Calculated properties

We ran r²SCAN on a Rh substitutional on C in Ti₃SiC₂ (space group P6₃/mmc, hexagonal) and found that its Rh Bader charge is -1.36 e, its magnetic moment on the Rh atom is 0 μ_B, its relaxation volume ΔV_rel is 16.6 Å3, its d_min(Rh-Ti) is 2.22 Å and its d_min(Rh-Si) is 2.71 Å.

We ran HSE06 on a V_Si–H complex near the interface of Si₄O₅N₂ on Si(001) (3.4 Å from interface 1 on the Si side) (remark: one site in one model; this method missed its lab check) and found that its A_iso(29Si) of the atom with the highest spin population, q = 0 is -263.5 MHz.

When perovskite BaZrO₃ with 1 Mg and 2 Nb both substituting for Zr per 8 formula units (lowest-energy arrangement identified, zero stress, space group P4/m) is calculated with r²SCAN+rVV10 (remark: not checked against measurements; its symmetry isn't settled), the computed band gap is 3.10 eV.

When a C atom (bonded to 3 Si at 1.78 to 1.80 Å; 3.3 Å from the defect's centre; 1.2 Å into the 4H-SiC from the interface) at interstitial C (charge 0; 1.1 Å into the amorphous SiO2 from the interface) in a stack of SiO₂ film on (1-100)-oriented 4H-SiC is calculated with r²SCAN ΔSCF on HSE06 geometries (remark: atoms' shifts narrowly missed their lab check; one small model of the interface), the change in the same atom's C 1s binding energy on introducing the defect is -3.23 eV.

We ran DD-PBE0 on HSE06 geometries on a Li interstitial neighboring an In substitutional on Hf in m-HfO₂ (charge +1, spin 1/2, about C1 symmetry, nucleus: In with 7 O at 2.11 to 2.46 Å and 1 Li at 2.36 Å, part of the defect, 4.44 Å from the atom with the most spin) and found that its e²Qq/h of ¹¹⁵In is 179 MHz and its net unpaired spin inside the atomic Voronoi polyhedron is 0.004 electrons.

When the reaction RuH2(PF3)4(g) + AlH3(N(CH3)3)(g) → RuAl(s) + N(CH3)3(g) + 4 PF3(g) + 5/2 H2(g) is calculated with ωB97M(2) with measured sublimation enthalpies and rev-vdW-DF2's formation energy of the solid (remark: the same calculation in ωB97M-V missed its lab check), the enthalpy change of the reaction at 298 K is 1.49 eV.

We ran r²SCAN on an O atom (bonded to 3 Ga; 3.97 Å from the defect) at interstitial H (charge +1; as a hydroxyl; nearest metals Ga at 2.5 Å, Zn at 2.5 Å, Zn at 2.8 Å, Ga at 3.0 Å and Zn at 3.3 Å) in amorphous Ga-Zn oxide (Ga:Zn = 1:2) (remark: not checked against measurements; a learned potential made the glass; includes a lasting rearrangement of the glass; without the cell's charged background, about 0.2 eV higher per unit of positive charge; with the core hole its sign may differ) and found that its initial-state O 1s binding energy relative to the average for oxygen in the defect-free film is 0.35 eV and its initial-state ΔBE(O 1s) vs. the same atom without the defect is 0.02 eV.

When the migration of a lattice Si atom into a neighboring V_Si site in titanium silicide (Ti₅Si₃) (space group P6₃/mcm, hexagonal) (jump vector (0, -0.39, 0.5) in fractional coordinates, jump length 3.88 Å) is calculated with RPBE + a wind-force scattering model (remark: the same calculation in r2SCAN missed its lab check; may be far off, as the crystal has few carriers; not relaxed in its magnetic state; the calculated sign isn't robust; its sign is often wrong in transition metals; the jump passes through an intermediate minimum), the electron-wind parameter K = ρZ_wind for I ∥ jump vector, counted negative when the wind drives the atom along the electron flow is -146 micro-ohm cm.

When the band of the rock of CH3 bonded to N (mixed with the N-C stretch of CH3 bonded to N; the highest in wavenumber of 4 such; one mode per cell) at the reacting site after the step SiMe3(NMe2) → SiMe3* + NMe2* on bare hexagonal La2O3(0001) (1.2 nm² cell) is calculated with rev-vdW-DF2 (remark: such values missed their lab check in r2SCAN+rVV10; the product may have lower forms), the harm. freq. is 1157 cm^-1.

We ran r²SCAN + harmonic transition-state theory on Cl hopping between interstitial positions in Ni₃Al intermetallic (space group Pm-3m, cubic) (HCl and H₂ partial pressures of 1 bar each, dilute-solution approximation, compound formation neglected) (remark: not checked against measurements; run without spin, though r2SCAN would give the crystal moments; the small cell strains the interstitial, raising its energy; the small cell strains the saddle, raising its energy) and found that its log10 permeability in atoms/(m·s) at 100 °C is -67.0, its log10 permeability in atoms/(m·s) at 400 °C is -29.3 and its log10 permeability in atoms/(m·s) at 800 °C is -11.7.

We ran r²SCAN on a Zn atom (bonded to 4 O; to 5 O without the defect; 3.92 Å from the defect) at an O vacancy (charge +2; the missing O was bonded to 2 In and 2 Zn; nearest metals Zn at 1.9 Å, In at 1.9 Å, Zn at 2.0 Å, In at 2.5 Å and Zn at 3.0 Å) in amorphous In-Zn-O with In:Zn = 1:2 (remark: not checked against measurements; a learned potential made the glass; without the cell's charged background, about 0.2 eV higher per unit of positive charge; with the core hole its sign may differ) and found that its initial-state Zn 1s binding energy relative to the average for zinc in the defect-free film is 0.41 eV and its initial-state ΔBE(Zn 1s) vs. the same atom without the defect is 0.42 eV.

When aqueous-phase rupture of the Si–O linkage by H2O in tin silicate modeled as the cluster Si(OH)₃-OSn(OH)₃ (associative route in pure H₂O, 3 explicit waters in addition to the reactants) is calculated with LC-ωPBE-D3(BJ)/SMD//B3LYP-D4 (remark: this method missed its lab check; in ωB97M-V/SMD it lies below a neighboring minimum, so is no barrier from that side; includes the metal's uptake of water; the metal may hold too few waters; forms with a further bridge, which can be much lower, were left out), the G(TS1) − G(separated reactants) for Si–O formation at 25 °C is 24.3 kJ mol⁻¹.

We ran HSE06 on interstitial H (charge 0; as H on metal; nearest metals Zn at 1.7 Å, Zn at 2.3 Å, In at 2.7 Å, Ga at 2.7 Å and Zn at 3.0 Å) in amorphous In-Ga-Zn oxide (In:Ga:Zn = 1:1:2) (remark: not checked against measurements; a learned potential made the glass) and found that its energy above the mean of the adjacent charge states, positive if this form is never stable, only the hydride counted at -1 is 1.79 eV.

When the reactant complex of the gas-phase ligand exchange TaH3Cp2 + AlCl3 → TaH3CpCl + AlCpCl2 (spin-zero state) is calculated with ωB97M-V//ωB97X-D3(BJ) (remark: not checked against measurements), the enthalpy at 298 K with respect to the infinitely separated reactants is -130.8 kJ mol⁻¹.

When an adlayer of NO on Al/Cu-terminated η2-CuAl(001) (axes b < c < a) (1.23 nm² cell) is calculated with r²SCAN+rVV10//rev-vdW-DF2 (remark: not checked against measurements; the surface itself rearranges), the E_ads per adsorbate at 4.1 nm⁻² (average, negative = bound) is -2.65 eV.

When gaseous WI5 (name: tungsten pentaiodide) is calculated with G0W0@ωB97X-D3(BJ)//ωB97X-D3(BJ) (remark: not checked against measurements), the binding energy of occupied level 1, counted from the highest, with levels of like energy grouped is 8.0 eV, the binding energy of occupied level 2, counted from the highest, with levels of like energy grouped is 8.2 eV, the binding energy of occupied level 3, counted from the highest, with levels of like energy grouped is 8.4 eV, the binding energy of occupied level 4, counted from the highest, with levels of like energy grouped is 9.1 eV, the binding energy of occupied level 5, counted from the highest, with levels of like energy grouped is 9.3 eV and the binding energy of occupied level 6, counted from the highest, with levels of like energy grouped is 9.6 eV.

When substitutional Sc in C (space group Fd-3m, cubic) (M_tot = 1 μ_B at q = 0, M_tot = 0 μ_B at q = -1) is calculated with DD-r²SCAN (remark: a lower electronic state was found; such values missed their lab check), the classical (Franck-Condon) emission energy for radiative electron capture at charge 0 is 3.00 eV, the vertical defect-to-conduction-band transition energy, initial charge -1 is 3.97 eV, the E_em^vert (h⁺ capture, initial q = -1) is 1.62 eV and the E_opt (vertical), hole photoionization to the valence band from charge 0 is 2.59 eV.

We ran rev-vdW-DF2 with HSE06 band edges on interstitial Pd in FeSi-type RuSi (space group P213) (with the pure elements as reservoirs) (remark: an unsure finite-size correction; a lower state may be missing; not checked against measurements) and found that its formation energy with the Fermi level at midgap is 5.03 eV and its preferred defect charge q with the electron chemical potential at mid-gap is 0.00 e.

When the gas-phase protolysis Rh(EtCp)(cod) + CH3OH → Rh(CH3O)(cod) + EtCpH (EtCpH: 1-ethylcyclopentadiene, cod: 1,5-cyclooctadiene) is calculated with ωB97X-D3(BJ), the S(products) − S(reactants) at 298 K and 1 bar is 27.4 J/(mol K) and the ΔZPVE from reactants to products is -6.1 kJ mol⁻¹.

When an unsupported (001) nanosheet comprising 6 cationic layers of m-HfO₂ (P21/c) (2×1 cell, bare, 2 Dy and 1 V_O per 53 Å² cell with Dy substituted for Hf, dopants in the middle layers) is calculated with r²SCAN on r²SCAN+rVV10 geometries (remark: not checked against measurements), the doping energy per Dy atom, bixbyite Dy₂O₃ source and m-HfO₂ sink is 0.819 eV per Dy and the size of the change in the vacuum-level discontinuity caused by doping is 0.48 eV.

We ran DD-r²SCAN on a Ti substitutional on Hf in HfSiO₄ (space group I4₁/amd, tetragonal) (M_tot = 0 μ_B at q = 0, M_tot = 1 μ_B at q = -1) and found that its offset ΔQ of the potential energy curve minima for charge states 0 and -1 is 1.58 amu^½ Å and its largest atom displacement on changing charge state, 0/-1 is 0.10 Å.

We ran HSE06 on r²SCAN geometries on an O atom (bonded to 2 In and 1 Zn; 3.55 Å from the defect) at interstitial H (charge -1; as a hydroxyl; nearest metals Zn at 2.5 Å, Zn at 2.6 Å, Ga at 2.6 Å, Zn at 2.7 Å and Zn at 3.0 Å) in amorphous multicomponent oxide with In, Ga and Zn cations in a mole ratio of 5:1:6 (remark: such values missed their lab check; a learned potential made the glass; it may ionize in a larger cell; metals trap two of the electrons, and in HSE06 such forms are almost never as stable as charge +1; includes a lasting rearrangement of the glass) and found that its ¹⁷O quadrupolar coupling constant C_Q is 5.05 MHz.

When a neutral N atom on Si's site in clean phosphorus-terminated silicon (001) surface, 2×1 (A = 2.36 nm² per surface cell) is calculated with r²SCAN+rVV10 (remark: includes a rearrangement of the surface; the dopant has lost some of that site's bonds), the mean distance from N in the second atomic layer to its bonded host neighbours is 1.82 Å and the ⟨d(N–host)⟩, layer 3, between dimer rows is 1.84 Å.

We ran r²SCAN+rVV10 on the reaction Zn(Me2amd)2* → Zn vacancy + Zn(Me2amd)2(g) (Me2amd = N,N'-dimethylacetamidinate) at a top Zn atom (originally bonded to 4 Cl) on ZnCl₂(100) (δ polymorph) (surface area of 1.82 nm² per cell) (remark: not checked against measurements; a state may be metastable) and found that its desorption energy of the volatile etch product is 2.71 eV.

When N on O's site next to Y on Ti's site in anatase TiO2 (space group I41/amd) (charge -1, spin 1/2, about C2v symmetry, nucleus: O with 3 Ti at 1.92 to 1.99 Å, 2.7 Å from the atom with the most spin, mean of 4 alike) is calculated with r²SCAN on HSE06 geometries (remark: this charge is never the stable one; in a test radical the isotropic part was over 25% off the all-electron value), the isotropic hyperfine parameter a for ¹⁷O is -14.9 MHz and the uniaxial hyperfine constant b of the oxygen-17 nucleus (A∥ = a + 2b) is -7.19 MHz.

When the etch step (*Ge)SiCl3 + *Ge-Cl → *Ge + *Ge + SiCl4(g) (SiCl4 leaving, with a neighbour's Cl; once the site has reacted with 2 Cl2) on Si₀.₅Ge₀.₅(100)-(2×1):Cl (one Cl per dimer atom) (at the Si that starts bonded to Cl at 2.07, Cl at 2.07, Cl at 2.08, Cl at 2.68 and Ge at 2.55 Å, whose 2.55 Å bond breaks, 1.22 nm² cell) is calculated with RPBE//r²SCAN+rVV10 (remark: r2SCAN+rVV10 missed its lab check on barriers; includes the strain of a crowded layer; may include the relief of strain in an etched pit; one random arrangement of the alloy), the reverse activation energy relative to the adsorbed products is 3.85 eV.

We ran r²SCAN on B at the fcc Cu Σ13(320)[001] STGB (interstitial segregant, 1.45 atoms/nm² of boundary) and found that its closest B-Cu approach is 2.08 Å, its Bader charge on the boron solute is -0.36 e and its extra boundary-normal displacement of the grains compared with the clean boundary (positive = expansion) is 0.06 Å.

When the recoil ejection of S from the surface of S/Mo(100) at a coverage of 7.6 atoms/nm² (T = 0 K, cell area A = 0.79 nm², outward recoil ⊥ surface, outermost S bound to 5 substrate Mo atoms) is calculated with PBEsol on r²SCAN geometries (remark: the same calculation in r2SCAN missed its lab check on differences between elements' cohesive energies), the E_removal (neutral S to infinite separation, unrelaxed) is 6.19 eV.

When oxygen vacancy in amorphous In–Ga–Zn–O (In:Ga:Zn = 2:3:1) (averaged over sites) is calculated with HISS (remark: a learned potential made the glass; not checked against measurements; some of its traps are shallow in r2SCAN, and may ionise in a larger cell), the charge-state transition level (0/2+) under the CBM is 0.23 eV and the energy separation E_C − E_T for the +2/0 transition, each charge state having made any downhill hop is 0.11 eV.

When the fourth transition state in the aqueous cleavage of the Ti-O bond of Ti(OH)3-OSi(OH)3 (a cluster model of a silicate of Ti) by H2O2 (keeping its O-O bond) (3 further explicit waters, etchant at 1 mol/L, a path on which the metal first binds the new group; at this point: H transfer) is calculated with ωB97M-V/SMD//B3LYP-D4, the Ti–O(leaving group) Wiberg bond index is 0.38, the IAO charge on the central Ti atom is 1.46 e and the IAO partial charge of the leaving oxygen atom is -0.92 e.

When a Na substitutional on Zn neighboring a Na substitutional on Zn in wurtzite ZnO (charge -1, spin 1/2, about Cs symmetry, nucleus: Zn with 4 O at 1.92 to 1.99 Å, 3.08 Å from the atom with the most spin) is calculated with PBEsol on HSE06 geometries (remark: another electronic state than HSE06's), the zinc-67 nuclear quadrupole coupling constant (NQCC) is -7.26 MHz and the net unpaired spin inside the atomic Voronoi polyhedron is 0.004 electrons.

We ran LAK on r²SCAN geometries on a Ga atom (bonded to 5 O; to 4 O without the defect; 3.95 Å from the defect) at an O vacancy (charge +2; the missing O was bonded to 2 Ga and 1 Zn; nearest metals Zn at 2.2 Å, Ga at 2.9 Å, Ga at 3.4 Å, Ga at 3.4 Å and Zn at 3.4 Å) in amorphous Ga-Zn oxide (Ga:Zn = 2:1) (remark: such values missed their lab check; a learned potential made the glass; includes a lasting rearrangement of the glass) and found that its ⁷¹Ga quadrupolar coupling constant C_Q is -16.4 MHz.